Calculated properties

| Formula | Symmetry | Case | Method | Remark | Result |
|---|---|---|---|---|---|
| bimolecular gas-phase exchange WH2F4 + SiH4 → WH3F3 + SiH3F | - | - | PW6B95-D3(BJ)//ωB97X-D3(BJ) | not checked against measurements | reaction enthalpy at 298 K -34.6 kJ/mol |
| rhombohedral lanthanum aluminate | - | platinum dopant on a lanthanum site | r2SCAN | - | distance from the Pt atom to its nearest neighbour, O (charge +3) 1.98 Å; displacement of the Pt atom from the lattice site (charge +3) 0.86 Å; distance from the Pt atom to its nearest neighbour, O (charge +1) 1.92 Å; displacement of the Pt atom from the lattice site (charge +1) 0.91 Å; distance from the Pt atom to its nearest neighbour, O (charge 0) 2.07 Å; displacement of the Pt atom from the lattice site (charge 0) 0.87 Å |
| bare θ-TaN(0001), ending in Ta | - | surface Ta atom (bonded to H and 3 N, and to C of the adsorbate; level with the adsorbate-free surface's top heavy atom) beside reacted HCOOH (split into CH2O (on Ta) and O (on Ta)), at a coverage of 1.12/nm² | r²SCAN on r²SCAN+rVV10 geometries | the surface is metastable, as it has a lower form; other products may be lower | Bader charge of Ta (ground state) 1.02 e; Bader charge of Ta (with the core hole, counting its charge) 0.41 e |
| bixbyite lanthanum oxide | - | tungsten dopant on a lanthanum site, 24d site, 6-fold O coordination, mean distance 2.45 Å | DD-RSH-CAM | a further charge may be stable | highest stable charge 3 e |
| reaction Ti(N(CH3)2)2Cl2* → Ti(CH3NCH2)(N(CH3)2)Cl2* + H* on Si-terminated C54-TiSi2(111) precovered with 8.8 Cl per nm² | - | supercell area of 1.36 nm² | harmonic transition-state theory on rev-vdW-DF2 | this method missed its lab check on clean surfaces' barriers; the surface itself rearranges; the layer rearranges into a lower form than its reference; the barrier may be too high, as the path starts above the reactants' lowest state; counts from the reactant's rearranged layer; the top may be too high, as its layer is in a higher form than the reactant's; the search may have missed a lower arrangement of the layer; may include a further rebuilding of the surface; may be too fast, as any rise to the separated fragments isn't counted | log10 of the forward rate constant in s⁻¹ (200 °C) -1.9; log10 of the forward rate constant in s⁻¹ (300 °C) 0.5; log10 of the forward rate constant in s⁻¹ (400 °C) 2.3 |
| HfF4(-111) | - | reaction Hf* + 4 F* + SiH4(g) → Hf vacancy + HfHF3(g) + SiH3F(g) at a top Hf atom (originally bonded to 6 F), 1.78 nm² cell | rev-vdW-DF2//r²SCAN+rVV10 | r2SCAN+rVV10 missed its lab check on which materials etch | overall reaction energy per atom removed 3.33 eV |
| Al1 Os1 | Pm-3m, #221 | one P atom captured by the Al monovacancy, phosphorus with 8 Os and 6 Al in its coordination shell | r2SCAN | - | vibrational energy ħω of P in the fixed host (lowest of three modes) 32 meV; vibrational energy ħω of P in the fixed host (middle of three modes) 32 meV; vibrational energy ħω of P in the fixed host (highest of three modes) 32 meV |
| TaB2 | P6/mmm | interstitial O, most stable site, O next to 2 B, O taken from O2 gas | r2SCAN | not checked against measurements; the real crystal is probably full of vacancies, unlike this ideal one | solution energy (without zero-point energy) 1.50 eV; solution energy (with zero-point energy) 1.58 eV |